Calculated properties

Task: estimate the DFT (r2SCAN) result for PtRhCo<sub>8</sub> (P4/m, no. 83) (under biaxial strain of +1% in the (001) plane).
Answer: N(E) within ~0.2 eV of E<sub>F</sub> 0.869 states/eV per atom, spin polarization near the Fermi level -64.66 %, maximum atom-resolved spin moment 1.993 μ_B and mean biaxial stress (tension positive) 1.611 GPa

Task: estimate the DFT (PBEsol) result for Bi<sub>2</sub>O<sub>2</sub>Te (I4/mmm, no. 139) (under uniaxial strain of +1% in the [110] direction).
Answer: N(E) within ~0.2 eV of E<sub>F</sub> 0.058 states/eV per atom, E<sub>strain</sub> 0.763 meV per atom and tension-positive uniaxial stress 1.355 GPa